bare W(110) surface, ordered monolayer of the carboxylic acid C9H18O2 (R-COOH → RCOO* + ½ H2, R = octyl), 3.54 molecules/nm², 1 per cell
functional: r2SCAN+rVV10 on rev-vdW-DF2 geometries
remark: this kind of calculation missed its lab check; such changes were mostly too negative; a carboxylate has bent over, and binds through its carbon too
overlayer-induced change in work function ΔW: -1.19 eV

Cu(NH3)4⁺ (aq), tetrahedral coordination, spin singlet
functional: B3LYP-D4/C-PCM with 12 explicit outer waters
avg. d(Cu–NH3): 2.135 Å
H-bond count with outer waters (solute as donor): 3
number of H-bonds accepted by the solute from the outer waters: 0.00

O3* → O2* + O* on Ir(111) at a MeCp precoverage of 1.2 nm⁻², cell cross-section 1.61 nm^2
functional: harmonic transition-state theory on optB88-vdW//rev-vdW-DF2
remark: the same calculation in rev-vdW-DF2 missed its lab check on clean surfaces' barriers; an adsorbed state may be short-lived; it may split as it lands; no saddle, as the path falls straight to the products
lg(k_fwd/s⁻¹) at 200 °C: 12.3
lg(k_fwd/s⁻¹) at 300 °C: 12.2
lg(k_fwd/s⁻¹) at 400 °C: 12.2

monoclinic InGaZnO4 (IGZO) in #10, Cr incorporated on the Ga sublattice, Ga and Zn ordered in rows, charge 0, spin 3/2, about Cs symmetry, nucleus: In with 6 O at 2.15 to 2.21 Å, 3.63 Å from the atom with the most spin, mean of 2 alike
functional: DD-PBE0 on HSE06 geometries
remark: the isotropic part lacks core polarization
isotropic hyperfine coupling constant a_iso for ¹¹⁵In: 14.8 MHz
axial hyperfine parameter b for indium-115 (with A∥ = a + 2b): 0.84 MHz

aqueous half-reaction [Co(H2O)6]³⁺ + e⁻ ⇌ [Co(H2O)6]²⁺
functional: ωB97M-V/SMD//B3LYP-D4 with no outer waters and a literature proton hydration energy
remark: this method missed its lab check; the method's mean absolute error on like measurements is 0.49 V
standard reduction potential vs. SHE: 2.90 V

Si(100) slab with HBr uptake of 5.1 molecules per square nanometre, built from the bare p(2×2) surface with buckled dimers, 1.18 nm^2 surface supercell
functional: r2SCAN+rVV10
remark: a rebuilt layer, which a real surface needn't reach; this method missed its lab check on level shifts
E_vac(modified) − E_vac(unmodified), each relative to the potential deep in the slab: 0.30 eV

tetragonal Ca5Ag3 in #140, r2SCAN-optimized geometry
functional: r2SCAN+SOC + Boltzmann transport with a constant mean free path
remark: the same calculation in r2SCAN missed its lab check
ordinary low-field Hall coefficient RH for B ∥ a at 295 K (negative for electrons): -7.80 ×10⁻¹⁰ m³/C
low-field ordinary RH (295 K, H ∥ c): -0.099 ×10⁻¹⁰ m³/C
direction-averaged ordinary low-field Hall coefficient RH at 295 K (negative for electrons): -5.23 ×10⁻¹⁰ m³/C

amorphous ternary oxide containing gallium and zinc in a mole ratio of 1 to 2, Zn atom (bonded to 4 O at 1.93 to 2.17 Å), quenched, defect-free, sample ID 1
functional: r2SCAN with semicore states
remark: such values missed their lab check; a learned potential made the glass
⁶⁷Zn NMR quadrupolar coupling parameter C_Q: 38.0 MHz

CH3C* → CH3* + C* on Co(0001)
functional: harmonic transition-state theory on r2SCAN+rVV10//rev-vdW-DF2
remark: the same calculation in rev-vdW-DF2 missed its lab check on barriers
lg(k_fwd/s⁻¹) at 200 °C: -7.1
lg(k_fwd/s⁻¹) at 300 °C: -3.6
lg(k_fwd/s⁻¹) at 400 °C: -1.1
log10 of the site-normalized backward rate constant in s⁻¹ at unit coverages, 300 °C: 3.5

fluorinated α-Al2O3(0001), with 10.2 F per nm², reaction Al* + 3 F* + 3 HBr(g) → Al vacancy + AlBr3(g) + 3 HF(g) at a top Al atom (originally bonded to 3 F and 3 O), in a rebuilt form of the surface, 1.37 nm² cell
functional: ωB97M-V//r2SCAN+rVV10
remark: r2SCAN+rVV10 missed its lab check on which materials etch; the starting site has a lower form; the surface has many rebuilt forms, and lower ones may exist
overall reaction energy, normalized per atom removed: 5.24 eV

gas-phase reaction WF6 + Si(NH2)4 → W(NHSi(NH2)3)F5 + HF, second reactant: a molecular model of an amino group; surface modeled: silicon nitride
functional: ωB97X-D3(BJ)
R_W–F (reacting bond in reactant 1): 1.84 Å
Mayer bond index for the W-F bond that reacts in the first reactant: 1.09
Hirshfeld charge of W in the first reactant: 0.99 e
reacting H-N bond distance in reactant 2: 1.01 Å
Mayer's bond order for the reacting hydrogen-nitrogen bond in the second-listed reactant: 0.95

reaction OH* → H* + O* on Si-terminated tetragonal MoSi2(112) precovered with 7.3 O per nm², cell cross-section 1.24 nm^2
functional: rev-vdW-DF2
remark: the layer has a lower arrangement that the search missed; the surface itself rearranges; counts from the reactant's rearranged layer; may include a further rebuilding of the surface
O-H separation at the saddle point for the dissociating bond: 1.30 Å
magnitude of the TS imaginary frequency with the slab atoms held fixed: 1381 cm^-1
q_Bader(ads) at the TS: -1.28 e
ΔZPE‡ (forward): -0.19 eV

a bilayer of α-In2Se3-type In2S3 (fourfold side down) in AbBcA BcCaB stacking, sites lettered from the bottom, anions in capitals
functional: HSE06 on r2SCAN+rVV10 geometries
remark: not checked against measurements; a layer's own planes slip at some shifts, so it may keep its form only by symmetry
calculated electronic band gap: 0.42 eV

monoclinic hafnium oxide in #14, Ru incorporated on the Hf sublattice, q = 0, S = 1, approximate C1 symmetry
functional: DD-PBE0 on HSE06 geometries
sum of Hf atomic spin populations: 0.02 electrons
sum of O atomic spin populations: 0.41 electrons
sum of Ru atomic spin populations: 1.57 electrons

gas-phase ion-pair formation e⁻ + SiH3(iPr-amd) → SiH3⁻ + iPr-amd⁺ (rearranged) + e⁻, iPr-amd: N,N'-diisopropylacetamidinato
functional: ωB97M-V//ωB97X-D3(BJ)
remark: not checked against measurements
0 K thermochemical threshold energy: 7.99 eV

rutile TiO2 supercell (8 formula units) with 2 Si substituting for Ti, single stress-free SQS cell, Cm, axes as in undistorted rutile, a ≤ b
functional: DFT (PBEsol)
remark: not checked against measurements; undoped rutile TiO2 comes out much too soft; includes local shifts around the defects
mean Ti polar displacement along the a axis: 0.019 Å
mean polar off-centring of titanium along the b axis: 0.019 Å
site-averaged Ti polar displacement δc: 0.006 Å

the Al adatom on Al/Y-terminated C15 Al2Y(110), ideal cut, lowest-energy termination
functional: DFT (PBEsol)
remark: not checked against measurements; this ideal face wouldn't be stable in equilibrium
E_form^eff (T = 300 °C, vs. bulk crystal at exact stoichiometry): 0.04 eV

Pca2_1 Hf0.5Zr0.5O2:Ge with 6.25% Ge on the cation sublattice and 3.12% uncompensated O vacancies on the O sublattice, no applied stress, random alloy modelled by one Hf15Zr15Ge2O62 SQS, single-domain, axis convention: 1 the longest axis, 3 parallel to P on the fluorite-referenced branch
functional: r2SCAN+rVV10
remark: functionals disagree widely
clamped-ion piezoelectric constant e33: 0.63 C/m²
internal-strain term of e33: -2.70 C/m²

gas-phase reaction Al(CH3CH(CH2)CH3)2(CH3) → Al(CH3CH(CH2)CH3)(CH3)2 + CH3CHCH2
functional: rev-vdW-DF2//PBE0-D3(BJ)
remark: not checked against measurements
ΔrH(298 K): 73.2 kJ mol⁻¹

layered hexagonal (held flat) AlN with La on 8.33% of the cation sites, clamped to the wurtzite phase's (0001) plane at +2% biaxial strain, one quasi-random Al44La4N48 cell
functional: DFT (PBEsol)
remark: not checked against measurements
unit-cell parameter a: 3.250 Å
c-axis lattice constant: 4.527 Å

Hf0.5Zr0.5O2:Ca (Pca2₁, 6.25% cation-site substitution, 3.12% of O sites vacant for charge balance), film orientation (111), 0% biaxial strain, Hf15Zr15Ca2O62 simulation cell, one quasi-random structure
functional: r2SCAN+rVV10
remark: not checked against measurements
unit-cell parameter a: 5.252 Å
lattice constant b: 5.048 Å
c-axis lattice constant: 5.107 Å

bare anatase TiO2(101) surface, etch step HF(g) → F (on 1 Ti) + H (on 1 O) (HF splitting its H-F bond, starting over Ti and O), 1.16 nm^2 surface supercell
functional: transition-state theory on RPBE//r2SCAN+rVV10
remark: not checked against measurements
log10 of the gas-surface reaction rate per open site in s⁻¹ at 1 Torr and 600 °C, gas phase as the initial state: 2.8
log10(k/s⁻¹) from the adsorbed state at 25 °C: 10.7
log10(k/s⁻¹) from the adsorbed state at 250 °C: 11.4

β-Ga2O3 in C2/m, Cl on O's site, charge +1, on the O site with 3 Ga at 1.84 to 1.94 Å, atom: Ga with 3 O at 1.80 to 1.81 Å and 1 Cl at 2.27 Å, 2.3 Å from the defect
functional: r2SCAN ΔSCF
remark: such values missed their lab check, which had only other elements
Ga 2p core-level shift relative to the same site in the perfect crystal: 0.97 eV
Ga 2p binding energy minus its site-averaged value in the defect-free lattice: 1.01 eV
initial-state component of the gallium 2p XPS chemical shift, referenced to the same crystallographic site in the defect-free host: 1.11 eV
final-state relaxation contribution to the Ga 2p BE shift from the perfect-lattice value at the same site: -0.14 eV

α-cristobalite SiO2(101) with single silanols (one OH per surface Si) at 4.9 per nm², reaction In-O-H* + HfCl4 → In-O-HfCl3* + HCl (next cycle's ligand exchange; following O-H* + InMe3 → O-InMe2* + CH4 and then O-InMe2* + H2O → O-InMe(OH)* + CH4 and then O-InMe(OH)* + H2O → O-In(OH)2* + CH4; the grafted In is bonded to one O and one OH of the surface), periodic surface cell, 1.63 nm²
functional: r2SCAN+rVV10
remark: this method missed its lab check on barriers
activation energy with respect to the adsorbed reactant: 1.30 eV
ETS − E(separated reactants): -0.83 eV
Eb,rev referenced to the adsorbed products: 0.01 eV
overall activation energy, largest rise from any state to a later one, with desorption included: 1.63 eV

orthorhombic Rh5Ge3 in #55, DFT-r2SCAN optimised structure, c0 < a0 < b0
functional: r2SCAN meta-GGA
ballistic conductance per unit area across the (001) plane: 0.430 ×10¹⁵ S/m²
ballistic conductance per unit area across the (100) plane: 0.394 ×10¹⁵ S/m²
ballistic conductance per unit area across the (010) plane: 0.300 ×10¹⁵ S/m²
ballistic conductance per unit area across the (110) plane: 0.372 ×10¹⁵ S/m²
ballistic conductance per unit area across the (101) plane: 0.420 ×10¹⁵ S/m²
ballistic conductance per unit area across the (011) plane: 0.421 ×10¹⁵ S/m²

an adlayer of CH3C on Ni/Si-terminated NiSi(111), 1.16 nm² cell
functional: rev-vdW-DF2
remark: the surface itself rearranges
work function at a coverage of 10.4 per nm²: 3.62 eV
average Bader charge per adsorbate at a coverage of 10.4 nm⁻²: -1.61 e

N dangling bond (backed by two Si) with S in place of the N near the interface of SiO2 on Si3N4, depth in a-Si3N4 = 6.0 Å, relative to interface 2
functional: r2SCAN meta-GGA
remark: one site in one model; one charge is only metastable; the glass itself may hold the carrier; the same calculation in HSE06 missed its lab check
(+2/+1) charge transition level above the a-Si3N4 VBM: -0.71 eV
(+1/0) charge transition level above the a-Si3N4 VBM: -0.29 eV

cubic TiN (titanium nitride) in #225, vacancy-mediated W diffusion, Ti-site substitutional–vacancy pair, vacancy also on the Ti site
functional: PBEsol on r2SCAN geometries
remark: the same calculation in r2SCAN missed its lab check
activation energy of diffusion at a fixed vacancy concentration: 4.40 eV

monoclinic zirconia in #14, Mg-C pair (Mg(Zr)–C(O)), charge +4, at a 3-fold site of O, C1 symmetry, local vibrational mode: the 3rd highest of 3, mostly of atoms other than the defect's C
functional: RPBE at r2SCAN's lattice
remark: its lab check passed, but had no case like this
harmonic vibrational frequency: 1058 cm^-1

a-InGaZnO (In:Ga:Zn = 10:1:1), O atom (bonded to 4 In; 2.57 Å from the defect) at an O vacancy holding two H (charge 0; as two H on metals; the missing O was bonded to 2 In, 1 Ga and 1 Zn; nearest metals Ga at 2.2 Å, Zn at 2.2 Å, In at 2.2 Å, In at 2.3 Å and In at 3.6 Å)
functional: LAK on r2SCAN geometries
remark: such values missed their lab check; a learned potential made the glass
¹⁷O quadrupole coupling C_Q (eQV_zz/h): -3.04 MHz

a-InGaZnO (In:Ga:Zn = 1:3:6), O atom (neighbours Ga at 1.85 Å (which has 3 O), Zn at 1.99 Å (4 O), In at 2.17 Å (5 O); 2.41 Å from the defect) at an O vacancy (charge 0; the missing O was bonded to 1 In, 2 Ga and 1 Zn; nearest metals Ga at 1.7 Å, Ga at 1.7 Å, Zn at 1.8 Å, In at 2.7 Å and Ga at 3.2 Å)
functional: r2SCAN meta-GGA
remark: not checked against measurements; a learned potential made the glass; with the core hole its sign may differ
O 1s XPS binding energy shift (initial-state approximation) referenced to the mean of all O sites in the defect-free film: 0.27 eV
initial-state oxygen 1s core-electron binding energy minus that of the same atom without the defect: 0.18 eV

orthorhombic TiSi2 (titanium disilicide) in #63, O interstitial defect, at 1 bar O2, assuming no compound formation
functional: PBEsol on rescaled r2SCAN geometries
remark: not checked against measurements; beyond the dilute limit, so only a formal value
log₁₀ ceq (dissolved O atoms per host atom, T = 100 °C): 3.8
log₁₀ ceq (dissolved O atoms per host atom, T = 400 °C): -0.1
log₁₀ ceq (dissolved O atoms per host atom, T = 800 °C): -1.9